First-principles data

| Compound | Symmetry | Functional | Volume [Å³ per atom] |
|---|---|---|---|
| Pb3SnSe4 | I-42m | DFT (PBEsol) | 30 |